Computed values

r2SCAN+U gives FeVP₂O₈F₂ (space group P1̄, #2) (for T = 600 K) a κ_L along a of 3.8 W/m·K, a lattice thermal conductivity along [010] of 3.0 W/m·K and a lattice thermal conductivity κ_l in the c direction of 3.7 W/m·K.
r²SCAN predicts that EuLi₂GeS₄ (space group I4̄2m, #121) (for T = 300 K) has a κ_L along a of 2.5 W/m·K, a lattice thermal conductivity along [010] of 2.5 W/m·K and a lattice thermal conductivity κ_l in the c direction of 2.3 W/m·K.